When the gas-phase reaction Hf(MeCp)2(CH3)2 + SiH3NHSiH3 → Hf(N(SiH3)2)(MeCp)(CH3)2 + MeCpH (second reactant: a molecular model of an imide bridge; surface modeled: silicon nitride; MeCpH: 1-methylcyclopentadiene) is calculated with ωB97M-V//ωB97X-D3(BJ), the Eckart tunneling factor at the highest transition state (100 °C) is 3.6, the Eckart tunneling factor at the highest transition state (200 °C) is 2.1, the Eckart tunneling factor at the highest transition state (300 °C) is 1.6 and the Eckart tunneling factor at the highest transition state (400 °C) is 1.4.
When the point defect Se<sub>O</sub> in wurtzite zinc oxide (charge +2, atom: O with 1 Se at 1.94 Å and 3 Zn at 2.02 to 2.12 Å, 1.9 Å from the defect) is calculated with r2SCAN meta-GGA, the Bader charge of O (ground state) is -1.08 e and the change in the Bader charge of O (from the perfect crystal) is 0.19 e.